First-principles data

crystal, symmetry, case, theory, remark, result
B8FeReTh2, #38, -, DFT-r2SCAN, -, electronic DOS in a window of about ±0.4 eV centered on the Fermi energy 0.214 states/eV per atom; degree of spin polarisation around EF -19.88 %; largest single-site spin moment (m_max) 2.392 Bohr magnetons; mixing enthalpy with respect to Cmmm ThReB4 and Cmmm ThFeB4 -10.69 meV per atom
Ge3Si2Sn, #156, "neutral Si vacancy (site 2 of 2), simulation box of 24 atoms", DFT-r2SCAN, -, electronic DOS in a window of about ±0.4 eV centered on the Fermi energy 0.216 states/eV per atom
MoN2Ti, #12, "W atom occupying a Mo lattice site (site 3 of 3), 1 in every 8 substituted", DFT-r2SCAN, -, electronic DOS in a window of about ±0.4 eV centered on the Fermi energy 0.357 states/eV per atom
C3W2Zr2, #160, "neutral W vacancy (site 1 of 2), simulation box of 28 atoms", DFT-r2SCAN, -, electronic DOS in a window of about ±0.4 eV centered on the Fermi energy 0.325 states/eV per atom
MoSi8Ti3, #21, "neutral Ti vacancy (site 2 of 2), simulation box of 36 atoms", DFT-PBEsol, -, electronic DOS in a window of about ±0.4 eV centered on the Fermi energy 0.367 states/eV per atom
Cu3Zn2Pd, P-3m1, -, MS2, -, electronic DOS in a window of about ±0.4 eV centered on the Fermi energy 0.310 states/eV per atom
hexagonal B2Re, -, -, r2SCAN+SOC, -, electronic DOS in a window of about ±0.4 eV centered on the Fermi energy 0.214 states/eV per atom
Ba2Cu3LaO6, #123, "Sr atom occupying a Ba lattice site, 1 in every 4 substituted", DFT-PBE, doubtful, electronic DOS in a window of about ±0.4 eV centered on the Fermi energy 0.246 states/eV per atom